Calculated properties

- tetragonal polymorph of ZrO2 (P42/nmc), coherent with the (111) plane of the polar phase at +3% biaxial strain, in its own most stable orientation: r2SCAN+rVV10 (remark: the tetragonal cell is distorted, and is tetragonal only on average; the atoms moved further after the cell was relaxed, which leaves some stress) effective coordination number of zirconium 6.3, mean Zr bond length 2.138 Å, effective coordination number of oxygen 3.2, mean O bond length 2.140 Å